Task: estimate the PBE0-D3(BJ)//ωB97X-D3(BJ) result for the product complex of the gas-phase protolysis Mo(N(CH3)2)4 + HI → Mo(N(CH3)2)3I + HN(CH3)2 (singlet) (remark: not checked against measurements).
Answer: relative enthalpy at 298 K (vs. separated reactants) -119.2 kJ/mol

Task: estimate the DFT-r2SCAN result for an O atom (bonded to 1 Ga and 2 Zn; 2.84 Å from the defect) at interstitial H (charge -1; as H on metal; nearest metals Zn at 1.6 Å, Zn at 1.7 Å, Zn at 2.8 Å, Ga at 3.0 Å and Zn at 3.1 Å) in amorphous gallium zinc oxide with an atomic Ga:Zn ratio of 2:1 (remark: not checked against measurements; a learned potential made the glass; usually not the lowest form at this charge; without the cell's charged background, about 0.2 eV higher per unit of positive charge; with the core hole its sign may differ).
Answer: initial-state O 1s binding energy relative to the average for oxygen in the defect-free film -0.90 eV and initial-state O 1s core-level binding energy shift relative to the same atom in the defect-free structure -0.21 eV

Task: estimate the RPBE on r²SCAN geometries result for solute Hf atoms in tantalum carbide (space group Fm-3m) (rich limits set by the pure elements or spontaneous vacancies, ignoring other compounds) (remark: the same calculation in r2SCAN missed its lab check).
Answer: equilibrium activation energy for diffusion by the Ta vacancy mechanism, relative to its most stable site (Ta-rich limit) 7.85 eV and equilibrium activation energy Q for diffusion via Ta vacancies in the C-rich limit, measured from its lowest-energy site 7.43 eV

Q: What does r²SCAN on r²SCAN+rVV10 geometries give for a Zn atom (bonded to Ti of the surface) of the adsorbed product of the step ZnEt* → Zn* + Et* (earlier: ZnEt2 dissociates at its bond to Et) on bare, unpassivated (100) TiN (coverage 0.86 per nm²) (remark: the product may have lower forms)?
A: The Bader effective charge of zinc in the ground state is 0.05 e, the final-state partial charge on Zn from Bader analysis, including the charge of the core hole is 0.18 e and the adsorbate's uptake of Bader electrons in response to core ionisation (overstates the charge transfer) is 0.88.

Q: What does DFT-r2SCAN give for KTaO3 (space group Pm-3m) (cubic perovskite structure, in shear on (001) along [110], other stresses relaxed) (remark: past the first instability in r2SCAN)?
A: The shortest interatomic distance d(K–O) at the highest stress for pairs that were neighbours before straining is 2.61 Å, the maximum K–O bond length at peak stress (bonds as defined in the unstrained crystal) is 3.36 Å, the shortest interatomic distance d(Ta–O) at the highest stress for pairs that were neighbours before straining is 1.96 Å and the maximum Ta–O bond length at peak stress (bonds as defined in the unstrained crystal) is 2.29 Å.

Task: estimate the HSE06-D3(BJ)//r²SCAN+rVV10 with a CCSD(T) cluster correction result for the etch step (*C)3Si• + CHF3(g) → (*C)3SiF + CHF2(g) (the dangling bond taking F from CHF3) on H-covered 4H-SiC(0001) with one adatom bound to each topmost Si (0.98 nm² cell) (remark: this method missed its lab check on barriers; on the hexagonally stacked one of this polytype's two terraces; semilocal DFT tends to lower or remove radicals' barriers).
Answer: forward barrier from the adsorbed state 1.42 eV, ΔE_TS vs. isolated reactants 1.30 eV, reverse activation barrier with respect to the adsorbed final state 2.67 eV and effective barrier (largest energy rise from an earlier to a later state along the pathway, including desorption) 1.42 eV

Task: estimate the rev-vdW-DF2 result for the Se₂Cl₂ crystal (molecular crystal, space group P21/c, 4 formula units per primitive cell) (remark: this method missed its lab check on differences between like compounds; the crystal's bond lengths may be wrong, to judge by measurements; this functional's sublimation energies depend on the pseudopotentials).
Answer: energy of sublimation in the static-lattice approximation 76.4 kJ/mol, ΔH_sub(298 K) 71.6 kJ/mol, crystal dissociation energy into unrelaxed monomers 83.0 kJ/mol and energy change upon gas-phase geometry optimization of a molecule extracted from the crystal -6.6 kJ/mol

Task: estimate the rev-vdW-DF2 result for the band of the C-C stretch of CH bonded to two C and Ru (the lower in wavenumber of 2 such; one mode per cell) at the reacting site after the step RuCp2 → Ru(C5H5)* + C5H5* on bare iridium (111) substrate (1.0 nm² cell) (remark: such values missed their lab check in r2SCAN+rVV10; the product may have lower forms).
Answer: vibrational frequency in the harmonic approximation 1105 cm⁻¹